Ba3Sr2In4 (P-3m1, No. 164) was studied in MACE-MPA-0 (machine-learned potential), where its elastic constant C44 equals 10.98 GPa, its Poisson's ratio (Hill average) equals 0.259, its longitudinal speed of sound in a polycrystal equals 2.666 km/s, its transverse speed of sound in a polycrystal equals 1.519 km/s and its elastic Debye temperature equals 148.7 K.